DFT results

According to DFT-PBE, Ba2Rh (R-3m) has a formation energy per atom of -0.18 eV per atom.
According to r²SCAN+rVV10, Ac₄AlTe₃ (#221) has a formation energy per atom of -1.42 eV per atom.